{"compound": "Sn2BiSbSe5", "space_group": "Cm", "system": "neutral Se vacancy (site 4 of 5), 36-atom cell, from the pure elements", "method": "optB88-vdW", "remark": "doubtful: it includes the strain energy of another functional's geometry", "formation energy [eV]": 1.65}
{"compound": "monoclinic La4SiGeBr4", "space_group": "P2/m, No. 10", "method": "MACE-MPA-0+D3(BJ) (machine-learned potential)", "volume [Å³/atom]": 33.8}
{"compound": "monoclinic lutetium pyrogermanate", "space_group": "C2/m, No. 12", "method": "r²SCAN", "remark": "doubtful", "hole mass (harmonic mean over directions) [m_e]": 2.743}
{"compound": "tetragonal In2NbVO8", "space_group": "I-4, No. 82", "method": "BEEF-vdW", "remark": "doubtful: the cell and its end members may not have kept one structure", "energy of mixing from InVO4 and InNbO4 in the I41/a structure [meV/atom]": -1.836}